formula & space group & functional & result \\
\hline
monoclinic NaCuO$_{2}$ & C2/m & HSE06 & calculated minimum direct energy gap 2.91 eV \\
monoclinic LaHfO$_{3}$F & Cc & r2SCAN & net magnetic moment μ 0.00 Bohr magnetons per atom \\